{"formula": "amorphous indium-silicon-zinc oxide with a cation ratio of In:Si:Zn = 3:1:2", "xc": "r²SCAN", "remark": "a learned potential made the glass; not checked against measurements", "share of Zn atoms that are 4-coordinate [%]": 67, "share of Zn atoms that are 5-coordinate [%]": 33}
{"formula": "amorphous In-Ga-Zn oxide (In:Ga:Zn = 10:1:1)", "xc": "r²SCAN", "remark": "a learned potential made the glass", "share of Zn atoms that are 4-coordinate [%]": 67, "share of Zn atoms that are 5-coordinate [%]": 33}